Calculated properties

In2Ag3Y [C2/m, no. 12] | r²SCAN | width of hyperbolic range: 0.00 eV | mean interband ε2 from 800 to 2500 nm: 45
NpRbCl5 [C2/c, no. 15] | r²SCAN+U | mean Bader charge (Rb): 0.90 e | mean Bader charge (Np): 2.36 e | mean Bader charge (Cl): -0.65 e